Computed values

[transition-state theory on HSE06-D3(BJ)//r2SCAN+rVV10 (no better than guessing on published processes)] Si(100) (bare, buckled dimers, p(2×2)) vs. Al2O3 (amorphous, 7.2 OH nm⁻²), initial uptake of GeCl4 with no inhibitor, gas-phase precursor at a pressure of 10 Pa (remark: r2SCAN+rVV10 missed its lab check on sticking probabilities; first steps on ideal surfaces, not a film's selectivity; one patch of a glass that a learned potential made; the slab has a lower form; this approach missed its lab check on selectivity; uptake on bare Si may be too low): log10 of the uptake rate on bare Si over that on Al2O3 (400 °C) = -0.1, log10 of the uptake rate on bare Si over that on Al2O3 (500 °C) = 0.0, log10 of the uptake rate on bare Si over that on Al2O3 (600 °C) = 0.1